DFT results

| compound | system | method | remark | log10(sr) at 300 °C, with sr the reactive sticking coefficient without blocking by the layer |
|---|---|---|---|---|
| CH3CH2OH(a) → CH3CHOH(a) + H(a) on the Ru(0001) surface with a preadsorbed fluorine density of 11.8 atoms/nm² | cell cross-section 1.02 nm^2 | harmonic transition-state theory on RPBE//rev-vdW-DF2 | any barrier to entering the layer is left out | -19.9 |